DFT results

formula, system, method, remark, result
decomposition of Ir(C2H4)* to Ir* + C2H4* over silicon-terminated IrSi(011) (indexed with b < a < c), -, rev-vdW-DF2, this method missed its lab check, Ea from the adsorbed reactant 1.33 eV
CCCC(a) → CCC(a) + C(a) on the rhodium (111) surface, -, RPBE//rev-vdW-DF2, -, Ea from the adsorbed reactant 1.24 eV
HCN_ads → CH_ads + N_ads on aluminum-terminated theta-phase CuAl2(001), -, RPBE//rev-vdW-DF2, the surface itself rearranges, Ea from the adsorbed reactant 1.00 eV
reaction Mo(CH3NCH2)(N(CH3)2)3* → Mo(N(CH3)2)3* + CH3NCH2* on Mo(111), -, RPBE//rev-vdW-DF2, the top lies below the separated reactants or products, Ea from the adsorbed reactant -0.04 eV
SiCl2OC(CH3)(CHC(CH3)(O))* → SiClOC(CH3)(CHC(CH3)(O))* + Cl* on Si-terminated NiSi2(111), -, RPBE//rev-vdW-DF2, -, Ea from the adsorbed reactant 0.73 eV
the reaction cyclo[C(CH2CH3)(SiCl)CHCHCHCH]* → cyclo[C(CH2CH3)(Si)CHCHCHCH]* + Cl* on Ni/Si-terminated NiSi(010) (axes b < a < c), -, RPBE//rev-vdW-DF2, -, Ea from the adsorbed reactant 0.36 eV
the reaction Ti(N(CH3)2)(NH2)(Cp)* → Ti(HN(CH3)2)Cp(NH)* on N/Ti-terminated TiN(100), -, r²SCAN+rVV10//rev-vdW-DF2, the same calculation in rev-vdW-DF2 missed its lab check; further bonds break past the saddle, Ea from the adsorbed reactant 1.80 eV
"loss of one H atom from adsorbed CH4 to the Ru(10-15) surface, leaving CH3* and H*", -, rev-vdW-DF2, this method missed its lab check, "Ea from the adsorbed reactant 0.50 eV; apparent activation barrier, referenced to the gas-phase reactant 0.20 eV"
"loss of one H atom from adsorbed CH3N(CH2)NH2 to the W(110) surface, leaving CH3N(CH)NH2* and H*", -, RPBE//rev-vdW-DF2, -, Ea from the adsorbed reactant 0.49 eV
OSiO_ads → SiO_ads + O_ads on aluminum-terminated Al3Ti(110), -, optB88-vdW//rev-vdW-DF2, the same calculation in rev-vdW-DF2 missed its lab check; the surface itself rearranges, Ea from the adsorbed reactant 0.33 eV
the reaction HN(CH3)2* → N(CH3)2* + H* on Si-terminated tetragonal MoSi2(112), -, r²SCAN+rVV10//rev-vdW-DF2, the same calculation in rev-vdW-DF2 missed its lab check, "Ea from the adsorbed reactant 1.09 eV; apparent activation barrier, referenced to the gas-phase reactant -0.48 eV"
CH3CH2OH(ads) → CH3CHOH(ads) + H(ads) on Ir(111) at a F precoverage of 11.6 nm⁻², slab cell with a surface area of 1.03 nm², optB88-vdW//rev-vdW-DF2, the same calculation in rev-vdW-DF2 missed its lab check on clean surfaces' barriers, "Ea from the adsorbed reactant 0.80 eV; transition-state energy relative to the separately adsorbed products 0.78 eV; transition-state destabilisation relative to the clean surface, both energies referenced to the gas (positive = less stable) -1.37 eV"
the reaction Ni(tmeda)Cl2* → Ni(CH3N(CH3)CH2CHN(CH3)CH3)Cl2* + H* on Ni-terminated δ-Ni2Si(100) (axes b < a < c), tmeda: tetramethylethylenediamine, optB88-vdW//rev-vdW-DF2, the same calculation in rev-vdW-DF2 missed its lab check, "Ea from the adsorbed reactant 0.86 eV; apparent activation barrier, referenced to the gas-phase reactant -1.83 eV"
the reaction Ta((CH3)3CN)(NH)* → Ta((CH3)3CN)N* + H* on N-terminated ε-TaN(10-11), -, rev-vdW-DF2, this method missed its lab check, Ea from the adsorbed reactant 0.83 eV
Si2* → 2 Si* on Al/Rh-terminated RhAl(110), -, rev-vdW-DF2, this method missed its lab check; an adsorbate's atoms are at most weakly bonded to each other, Ea from the adsorbed reactant 0.05 eV
surface reaction CoH(PF3)2_ads → CoH(PF3)_ads + PF3_ads at the Co/Si-terminated (100) surface of CoSi, -, r²SCAN+rVV10//rev-vdW-DF2, the same calculation in rev-vdW-DF2 missed its lab check; the slab's lower magnetic state isn't used, Ea from the adsorbed reactant 0.95 eV
the reaction Al(C2H5)(Cp)* → Al(Cp)* + C2H5* on Al/Ni-terminated NiAl(110), -, rev-vdW-DF2, this method missed its lab check, Ea from the adsorbed reactant 0.29 eV
the reaction Al(CH3CH(CH2)CH3)2(N(CH3)2)* → Al(CH3CH(CH2)CH3)2* + N(CH3)2* on Al-terminated Al3Ta(110), -, optB88-vdW//rev-vdW-DF2, the same calculation in rev-vdW-DF2 missed its lab check, "Ea from the adsorbed reactant 0.75 eV; apparent activation barrier, referenced to the gas-phase reactant -1.38 eV"
the reaction Ta(CH3O)2* → Ta(CH3O)* + CH3O* on Si-terminated TaSi2(10-12), -, r²SCAN+rVV10//rev-vdW-DF2, the same calculation in rev-vdW-DF2 missed its lab check, Ea from the adsorbed reactant 0.15 eV
the reaction BBB* → B2* + B* on Al/Co-terminated CoAl(110), -, RPBE//rev-vdW-DF2, the saddle has no imaginary mode on a rigid slab, Ea from the adsorbed reactant 1.24 eV
elementary step MoO2(NH2)Br* → MoO2(NH2)* + Br* on β-Mo2N(001) (Mo/N termination), -, r²SCAN+rVV10//rev-vdW-DF2, the same calculation in rev-vdW-DF2 missed its lab check; the top lies below the separated reactants or products, Ea from the adsorbed reactant 0.27 eV
"CH3N* -> CH2N* + H* on PtSi(011) with Si termination, in the b < a < c setting", -, r²SCAN+rVV10//rev-vdW-DF2, the same calculation in rev-vdW-DF2 missed its lab check; the surface itself rearranges, Ea from the adsorbed reactant 0.50 eV
"CH3CH* ⟶ CH2CH* + H* at the Si-terminated (011) facet of RhSi (MnP structure type, lattice constants b < a < c)", -, r²SCAN+rVV10//rev-vdW-DF2, the same calculation in rev-vdW-DF2 missed its lab check, Ea from the adsorbed reactant 0.95 eV